| Crystal | Case | Method | Result |
|---|---|---|---|
| polar Pca2₁ phase of ZrO₂ with 6.25 cat.% Si | (001) film at -1% biaxial strain, one quasi-random Zr30Si2O64 cell | r2SCAN+rVV10 | V/N_cation 33.43 Å^3; mean polar shift of the anions from ideal fluorite positions 0.225 angstrom; σin-plane, mean (+ tensile, − compressive) -4.1 GPa |
| Nb/N co-substituted polar orthorhombic Hf₀.₅Zr₀.₅O₂, Nb at 6.25% of the cation sublattice and N at 3.12% of the anion sublattice | stress-free, one quasi-random Hf15Zr15Nb2O62N2 cell, lowest unconstrained path found for polarization reversal in 32 formula units | r2SCAN+rVV10 | saddle-point volume per cation site 33.54 Å^3; calculated bandgap energy (at the transition state) 3.69 eV |
| B1-phase Ga₀.₇₅Sc₀.₂₅N with In occupying 16.7% of cation sites | stress-free, one quasi-random Ga28Sc12In8N48 cell | r2SCAN+rVV10 | V/N_cation 20.85 Å^3 |
| Zr-doped layered hexagonal GaN with charge-compensating cation vacancies (Zr on 18.8%, vacancies on 6.25% of cation sites), layers held flat | stress-free, one quasi-random Ga36Zr9N48 cell | r2SCAN+rVV10 | V/N_cation 23.36 Å^3; ratio of the c to the a lattice parameter 1.403 |